First-principles data

dissociation of adsorbed cyclo[C(CHC)CH(O)CHCCHCH] into cyclo[C(CHC)CH(O)CHCCCH]* and H* on Ru(10$\bar{1}$1) by r2SCAN+rVV10//rev-vdW-DF2 (remark: the same calculation in rev-vdW-DF2 missed its lab check) → activation barrier from the adsorbed reactant 0.74 eV
dissociation of adsorbed CH$_{3}$C(O)$_{2}$CHC(CH$_{2}$)O into adsorbed CH$_{3}$C(O)$_{2}$CHC(CH)O and H on Mo(110) by optB88-vdW//rev-vdW-DF2 (remark: the same calculation in rev-vdW-DF2 missed its lab check) → activation barrier from the adsorbed reactant 0.79 eV